Simulation summary

## AlTi2V2N3 (space group P63/mmc)
r²SCAN results
ΔH$_{f}$: -1.43 eV atom⁻¹

## Fe$_{3}$Co$_{4}$ (space group R$\bar{3}$m)
r²SCAN results
ΔH$_{f}$: -0.17 eV atom⁻¹

## C$_{10}$H$_{10}$N$_{2}$S$_{6}$ (space group P$\bar{1}$)
r2SCAN+rVV10 results
ΔH$_{f}$: 0.01 eV atom⁻¹

## Mg$_{2}$Pd$_{2}$Sn (space group Immm)
r²SCAN results
ΔH$_{f}$: -0.53 eV atom⁻¹